Ga₂BAlN₃As [Pm, monoclinic] by SCAN (remark: doubtful: it includes the strain energy of another functional's geometry) -> energy relative to the composition-weighted average of Ga₃AlN₃As and B₃AlN₃As in their Pm forms -97.46 meV atom⁻¹